scandium gallium nitride (Sc2GaN3) [I4/mmm, tetragonal], -3.6% uniaxial strain along [001]
functional: DFT (PBEsol)
strain energy per atom: 14.42 meV/atom
uniaxial stress (tension positive): -12.36 GPa

alpha-cesium tin tribromide, +2.4% biaxial strain in the (001) plane
functional: CHGNet 0.3.0 (machine-learned potential)
strain energy per atom: 3.536 meV/atom
mean biaxial stress (tension positive): 0.584 GPa

Hf2P3I3 [Pm, monoclinic], +1% biaxial strain in the (001) plane
functional: rev-vdW-DF2
strain energy per atom: 1.171 meV/atom
mean biaxial stress (tension positive): 0.591 GPa

intermetallic RuFe2Pd [P4/mmm, tetragonal], -0.75% biaxial strain in the (100) plane
functional: MACE-MPA-0 (machine-learned potential)
remark: not the ground state
strain energy per atom: 0.149 meV/atom
mean biaxial stress (tension positive): -0.182 GPa

In6Se7 [P21/m], -1% uniaxial strain along [100]
functional: DFT (PBEsol)
strain energy per atom: 0.422 meV/atom
uniaxial stress (tension positive): -0.537 GPa

silicon dioxide [Ima2, orthorhombic], +1.5% uniaxial strain along [100]
functional: non-SCC DFTB (tight binding)
strain energy per atom: 0.457 meV/atom
uniaxial stress (tension positive): 0.643 GPa

FeI3O9 [P6_3, hexagonal], +1.6% uniaxial strain along [0001]
functional: SevenNet-0 (machine-learned potential)
remark: not the ground state
strain energy per atom: 0.286 meV/atom
uniaxial stress (tension positive): 0.338 GPa

Al2PAs [P-4m2, tetragonal], +1.5% shear strain between [100] and [001]
functional: DFT (PBE)
strain energy per atom: 0.865 meV/atom
shear stress: 0.835 GPa